Calculated properties

r2SCAN meta-GGA gives Al2 Ir2 Th1 [P4/nmm] a rigidity modulus of 32 GPa and a Young's modulus (Y) of 90 GPa.

r2SCAN meta-GGA gives Ni2 P2 Y1 [I4/mmm] a formation energy of -1.09 eV per atom.

r2SCAN meta-GGA predicts that MnGeO3 (manganese metagermanate) [Im-3] has a formation energy of -1.75 eV per atom.

HSE06 hybrid DFT gives Li2 Mn1 Se1 Te1 [I212121] a calculated minimum direct band gap of 3.22 eV and a density of 3.74 g/cm³.

HSE06 hybrid DFT predicts that Br6 Ca2 Th1 [P21/m] has a calculated band gap Eg of 0.83 eV.

r2SCAN+U predicts that Cr4 Fe3 Nb3 O20 [Cmmm] has an atomic volume of 10.5 Å3/atom.

DFT (PBE) gives half-Heusler MgNiSb [F-43m] an atomic volume of 18.8 Å3/atom.

r2SCAN meta-GGA predicts that Ca1 Cu1 I1 Te1 [P3m1] has a calculated band gap Eg of 1.71 eV.